Computed values

According to r²SCAN+rVV10, Rb2MnPo2S6 in No. 193 has an energy separation between the spin-up and spin-down valence band maxima of 0.56 eV and an energy of the other spin channel's band edge above the conduction band minimum of 0.09 eV.
According to r²SCAN+U, V(OH)3 in No. 2 has an energy separation between the spin-up and spin-down valence band maxima of 2.42 eV and an energy of the other spin channel's band edge above the conduction band minimum of 1.27 eV.